Simulation summary

We ran PBEsol on HSE06 geometries on the zirconium–tantalum complex (Zr_Hf–Ta_Hf) in monoclinic HfO2 in P21/c (charge -1, spin 1, about C1 symmetry, nucleus: Hf with 7 O at 2.04 to 2.26 Å, 3.4 Å from the atom with the most spin) (remark: hardly checked against measurements for such a metal; the isotropic part lacks core polarization) and found that its ¹⁷⁷Hf isotropic hyperfine parameter a_iso is 7.50 MHz and its axial part (A∥ − A_iso)/2 of the ¹⁷⁷Hf hyperfine tensor is -0.20 MHz.